Computed values

LaNbO4 (space group Cmc21)
functional: r²SCAN
ΔE_f: -3.4 eV atom⁻¹

Co1 Ir3 W2 (space group R3̄m, rhombohedral), at the lattice parameters of Nb₂CoIr₃
functional: r²SCAN
net spin moment: 0.4 μ_B/atom

Ag1 Cs1 K1 Sb1 (space group P2₁/m, monoclinic)
functional: r2SCAN+D3(BJ)-ATM
remark: doubtful: it includes the strain energy of another functional's geometry
ΔE_f: -0.5 eV atom⁻¹

Cs1 Na1 S1 (space group R3̄m, rhombohedral)
functional: PBEsol
remark: without LO-TO splitting
highest Γ-point phonon frequency: 225 cm-1

Ca4PbTe5 (space group I4/mmm), +3.6% shear strain between [100] and [001]
functional: HSE06
lowest optical-branch frequency at the BZ center (negative for an imaginary mode): 28.69 cm-1

Ge1 Ti3 (space group I4/mmm, tetragonal)
functional: PBEsol
⟨ρλ⟩ (orientational average): 12.25 10⁻¹⁶ Ω m²
basal-plane ρλ: 11.23 10⁻¹⁶ Ω m²
ρ × λ parallel to the c axis: 14.95 10⁻¹⁶ Ω m²
Poisson's ratio (Voigt–Reuss–Hill average): 0.285

AlBP2 (space group R3m), at 1.5 GPa
functional: TASK
calculated direct gap E_g,dir: 2.278 eV

Cl6 Mo1 (space group P3̄1m, trigonal)
functional: optB86b-vdW
remark: without LO-TO splitting
highest Γ-point phonon frequency: 376 cm-1

CoNiAg4 (space group P4/mmm), on the lattice of CoNiCu4
functional: r²SCAN
net spin moment: 0.3 μ_B/atom

F6 Mg1 Si1 (space group Fm3̄m, cubic)
functional: LDA
lowest optical-branch frequency at the BZ center (negative for an imaginary mode): -57.15 cm-1
orientationally averaged electronic relative permittivity ε_r,∞: 1.894
static refractive index n(0) averaged over directions: 1.376
optical birefringence (extraordinary minus ordinary): 0.000

Ga1 In1 N4 Sc2 (space group P2/m, monoclinic)
functional: HSE06
calculated bandgap: 2.8 eV

C1 Sc1 Sn1 Zr1 (space group P3̄m1, trigonal)
functional: PBEsol
bulk modulus B: 118 GPa